Compound; Symmetry; System; Method; Result; experiment
U₂Ni₃Si; P6₃/mmc, no. 194; -; DFT-PBEsol; "ρ 13.28 g/cm³; density of states at the Fermi energy 1.78 per eV per atom"; -
K₂HfCl₆ (potassium hexachlorohafnate); P321, no. 150; -; DFT-r2SCAN; "ρ 2.57 g/cm³; decomposition energy (negative if stable) 29 meV/atom; cohesive energy 4.00 eV atom⁻¹"; -
K₂SrSnI₆; P2₁/c, no. 14; -; DFT-r2SCAN; "ρ 3.94 g/cm³; decomposition energy (negative if stable) 11 meV/atom; cohesive energy 2.85 eV atom⁻¹"; -
KLaTi₂O₆; R3, no. 146; -; DFT-r2SCAN; "ρ 5.13 g/cm³; decomposition energy (negative if stable) 43 meV/atom; cohesive energy 6.43 eV atom⁻¹"; -
LaReO₂N; Pnma, no. 62; -; DFT-r2SCAN; "ρ 9.79 g/cm³; decomposition energy (negative if stable) 224 meV/atom; cohesive energy 6.34 eV atom⁻¹"; -
FeSCl; Pca21; -; r2SCAN+rVV10; "ρ 2.96 g/cm³; decomposition energy (negative if stable) 131 meV/atom; cohesive energy 3.83 eV atom⁻¹"; -
MnHg2Tl2; C2/m; -; DFT-r2SCAN; "ρ 11.56 g/cm³; decomposition energy (negative if stable) 104 meV/atom; cohesive energy 1.58 eV atom⁻¹; density of states at the Fermi energy 0.42 per eV per atom"; -
NdAsS; C2/m, no. 12; -; DFT-PBE; "ρ 6.08 g/cm³; decomposition energy (negative if stable) 6 meV/atom; density of states at the Fermi energy 0.00 per eV per atom"; -
SrAgF₄; I4/mcm, no. 140; -; DFT-r2SCAN; "ρ 4.89 g/cm³; cohesive energy 4.16 eV atom⁻¹"; -
NaPtAu₂O₄; C2/m, no. 12; -; DFT-r2SCAN; "ρ 9.95 g/cm³; decomposition energy (negative if stable) 25 meV/atom; density of states at the Fermi energy 0.37 per eV per atom"; -
VS (vanadium monosulfide); Cmcm, no. 63; -; r2SCAN+rVV10; "ρ 4.44 g/cm³; decomposition energy (negative if stable) 5 meV/atom; cohesive energy 5.34 eV atom⁻¹"; VS (hexagonal, P63/mmc): density = 4.89 g/cm³ (theoretical density)
ikunolite (Bi₄S₃); R3̄m, no. 166; -; r2SCAN+rVV10; "ρ 7.76 g/cm³; decomposition energy (negative if stable) 42 meV/atom; cohesive energy 3.06 eV atom⁻¹; density of states at the Fermi energy 0.12 per eV per atom"; density = 7.97 g/cm³ (ikunolite, natural mineral, about 8% of S replaced by Se, X-ray cell)
γ-TiFeH₂; Cmmm, no. 65; spin polarization neglected; DFT-r2SCAN; "ρ 6.01 g/cm³; cohesive energy 3.66 eV atom⁻¹; density of states at the Fermi energy 0.61 per eV per atom"; TiFeH2 (phase not stated): density = 5.47 g/cm³
Sr₂CaAsN; Imma, no. 74; -; r2SCAN+rVV10; "ρ 4.16 g/cm³; decomposition energy (negative if stable) 16 meV/atom; cohesive energy 3.98 eV atom⁻¹"; -
Rb₂O (rubidium oxide); I4₁/amd, no. 141; -; r2SCAN+rVV10; "ρ 3.08 g/cm³; decomposition energy (negative if stable) 111 meV/atom; cohesive energy 2.52 eV atom⁻¹"; Rb2O (Fm-3m): density = 4 g/cm³, cohesive energy = 2.57 eV per atom (atomization energy of the solid, per formula unit)
Cd3Ga12V2O24; P1; -; r2SCAN+U; "ρ 6.03 g/cm³; decomposition energy (negative if stable) 85 meV/atom"; -
ordered Zr₀.₂₅Ti₀.₇₅Si₂; Pmm2, no. 25; -; DFT-r2SCAN; "ρ 4.29 g/cm³; decomposition energy (negative if stable) 8 meV/atom; cohesive energy 5.32 eV atom⁻¹; density of states at the Fermi energy 0.21 per eV per atom"; -
Rh₃Zn₅; Pnma, no. 62; -; r2SCAN+rVV10; "ρ 9.95 g/cm³; decomposition energy (negative if stable) 5 meV/atom; cohesive energy 3.67 eV atom⁻¹; density of states at the Fermi energy 0.23 per eV per atom"; -
HfAl₃C₃; P6₃/mmc, no. 194; -; DFT-PBE; "ρ 6.01 g/cm³; decomposition energy (negative if stable) 39 meV/atom; cohesive energy 6.06 eV atom⁻¹; density of states at the Fermi energy 0.13 per eV per atom"; -
Mg₂NbN₃; P1̄, no. 2; -; DFT-r2SCAN; "ρ 4.85 g/cm³; cohesive energy 5.26 eV atom⁻¹"; -
Cs₂SbI₆; Fm3̄m, no. 225; -; DFT-r2SCAN; "ρ 4.63 g/cm³; decomposition energy (negative if stable) 24 meV/atom; cohesive energy 2.27 eV atom⁻¹; density of states at the Fermi energy 0.41 per eV per atom"; -
K₅InSn₃; P2₁/m, no. 11; -; DFT-r2SCAN; "ρ 2.98 g/cm³; decomposition energy (negative if stable) 14 meV/atom; cohesive energy 2.11 eV atom⁻¹"; -
Sc₄FeCoSi₄; Cm, no. 8; -; DFT-r2SCAN; "ρ 4.17 g/cm³; cohesive energy 5.19 eV atom⁻¹; density of states at the Fermi energy 0.555 per eV per atom"; -
ordered Mg₀.₇₅Zn₀.₂₅S; Cmmm, no. 65; -; r2SCAN+rVV10; "ρ 3.23 g/cm³; decomposition energy (negative if stable) 82 meV/atom; cohesive energy 3.87 eV atom⁻¹"; -
Fe2VS4; Pc; -; r2SCAN+rVV10; "ρ 4.14 g/cm³; decomposition energy (negative if stable) 42 meV/atom; cohesive energy 4.64 eV atom⁻¹"; -
LaTiGe; P4/nmm, no. 129; -; DFT-r2SCAN; "ρ 6.02 g/cm³; density of states at the Fermi energy 0.84 per eV per atom"; -
BiAuS₂; R3̄m, no. 166; -; DFT-r2SCAN; "ρ 8.97 g/cm³; decomposition energy (negative if stable) 227 meV/atom; cohesive energy 2.99 eV atom⁻¹"; -
CsAgCd₂Te₃; P4₂/mmc, no. 131; -; r2SCAN+rVV10; "ρ 5.51 g/cm³; decomposition energy (negative if stable) 77 meV/atom; cohesive energy 2.60 eV atom⁻¹"; -
EuAu; Cmcm, no. 63; -; DFT-r2SCAN; "ρ 10.64 g/cm³; decomposition energy (negative if stable) -45 meV/atom; cohesive energy 3.67 eV atom⁻¹; density of states at the Fermi energy 0.72 per eV per atom"; -
CuFeO(AsO₄); C2/c, no. 15; -; r2SCAN+rVV10; "ρ 5.03 g/cm³; decomposition energy (negative if stable) 38 meV/atom; cohesive energy 4.60 eV atom⁻¹"; -
RbTe; Pbam; -; r2SCAN+rVV10; "ρ 4.58 g/cm³; decomposition energy (negative if stable) -26 meV/atom; cohesive energy 2.70 eV atom⁻¹"; -
BaFeO(BO₃); P6̄, no. 174; -; DFT-r2SCAN; "ρ 4.83 g/cm³; cohesive energy 5.96 eV atom⁻¹"; -